* the Ti adatom on Si/Ti-terminated C54 TiSi2(100), ideal cut, with a the shortest axis and c the longest: RPBE + transition-state theory with r²SCAN vibrations (remark: the same calculation in r2SCAN missed its lab check on pure metals' adatoms; a lower path may exist; may depend on the cell's size; uses lower magnetic states in which it wasn't relaxed; this ideal face wouldn't be stable in equilibrium; the path runs obliquely to this direction) log10 of the defect's own diffusion coefficient in cm²/s at 300 °C (across [0-11]) -18.2
* surface vacancy V_Si on Si/W-terminated WSi2(110) (C11b phase), ideal cut: PBEsol + transition-state theory with r²SCAN vibrations (remark: the same calculation in r2SCAN missed its lab check on pure metals' adatoms; this ideal face wouldn't be stable in equilibrium) log10 of the defect's own diffusion coefficient in cm²/s at 300 °C (along [-110]) -8.4
* monoclinic Al8Mo3 [C2/m], interstitial molybdenum, cell with β = 101°: RPBE + transition-state theory with r²SCAN vibrations (remark: the same calculation in r2SCAN missed its lab check on diffusion in compounds; its lowest form is Mo on Al's site plus Al interstitial; a lower path may exist; the path runs obliquely to this direction) log10 of the defect's own diffusion coefficient in cm²/s at 300 °C (along c) -11.4
* single Si adatom on the Pd-terminated surface of the Fe2P-type Pd2Si(11-20) slab, ideal cut, lowest-energy termination: RPBE + transition-state theory with r²SCAN vibrations (remark: the same calculation in r2SCAN missed its lab check on pure metals' adatoms; the vibrations may not be converged with the k-points; a lower path may exist; no saddle was resolved above the path's highest minimum; the saddle point is unconfirmed; this ideal face wouldn't be stable in equilibrium; the crystal distorts easily, so it may depend on the cell; may be far off, as the crystal is nearly unstable; an unusually large prefactor, for which the harmonic approximation is untested) log10 of the defect's own diffusion coefficient in cm²/s at 300 °C (along [001]) -6.6, log10 of the surface mass-transport diffusivity δD in cm³/s at 100 °C (along [001], stoichiometric crystal) -27.9, log10 of the surface mass-transport diffusivity δD in cm³/s at 300 °C (along [001], stoichiometric crystal) -22.7, log10 of the surface mass-transport diffusivity δD in cm³/s at 400 °C (along [001], stoichiometric crystal) -21.3
* Si vacancy on the Si-terminated (101) surface of ThSi2-type LaSi2, top atoms shifted to the lowest form found in the cut's own cell: PBEsol + transition-state theory with r²SCAN vibrations (remark: the same calculation in r2SCAN missed its lab check on pure metals' adatoms; this form of the face wouldn't be stable in equilibrium) log10 of the defect's own diffusion coefficient in cm²/s at 300 °C (along [010]) -8.7, log10 of the surface mass-transport diffusivity δD in cm³/s at 100 °C (along [010], stoichiometric crystal) -23.7, log10 of the surface mass-transport diffusivity δD in cm³/s at 300 °C (along [010], stoichiometric crystal) -19.4, log10 of the surface mass-transport diffusivity δD in cm³/s at 400 °C (along [010], stoichiometric crystal) -18.1
* surface vacancy V_Mo on Mo/Si-terminated MoSi2(110) (C11b phase), ideal cut: PBEsol + transition-state theory with r²SCAN vibrations (remark: the same calculation in r2SCAN missed its lab check on pure metals' adatoms; a lower path may exist; this ideal face wouldn't be stable in equilibrium) log10 of the defect's own diffusion coefficient in cm²/s at 300 °C (along [-110]) -22.8
* orthorhombic iridium monosilicide [Pnma], iridium vacancy defect: r²SCAN + transition-state theory with r²SCAN vibrations (remark: this method missed its lab check on diffusion in compounds; the perfect crystal would probably distort at 0 K; a lower path may exist; the crystal distorts easily, so it may depend on the cell; an unusually small prefactor, for which the harmonic approximation is untested) log10 of the defect's own diffusion coefficient in cm²/s at 300 °C (along c) -30.0
* Pd monovacancy on the Si termination of MnP-type PdSi(011), ideal cut, lowest-energy termination: PBEsol + transition-state theory with r²SCAN vibrations (remark: the same calculation in r2SCAN missed its lab check on pure metals' adatoms; its lowest form is Si vacancy plus Si on Pd's site; a lower path may exist; this ideal face wouldn't be stable in equilibrium) log10 of the defect's own diffusion coefficient in cm²/s at 300 °C (along [100]) -10.7, log10 of the surface mass-transport diffusivity δD in cm³/s at 100 °C (along [100], stoichiometric crystal) -29.4, log10 of the surface mass-transport diffusivity δD in cm³/s at 300 °C (along [100], stoichiometric crystal) -22.1, log10 of the surface mass-transport diffusivity δD in cm³/s at 400 °C (along [100], stoichiometric crystal) -20.1
* silicon vacancy defect on the (10-11) surface (Si termination) of C40-structured NbSi2, top atoms shifted to the lowest form found in the cut's own cell: r²SCAN + transition-state theory with r²SCAN vibrations (remark: this method missed its lab check on pure metals' adatoms; its lowest form is 2 × Si vacancy plus Si adatom; a lower path may exist; this form of the face wouldn't be stable in equilibrium) log10 of the defect's own diffusion coefficient in cm²/s at 300 °C (across [010]) -11.2, log10 of the surface mass-transport diffusivity δD in cm³/s at 100 °C (across [010], stoichiometric crystal) -29.0, log10 of the surface mass-transport diffusivity δD in cm³/s at 300 °C (across [010], stoichiometric crystal) -22.0, log10 of the surface mass-transport diffusivity δD in cm³/s at 400 °C (across [010], stoichiometric crystal) -20.0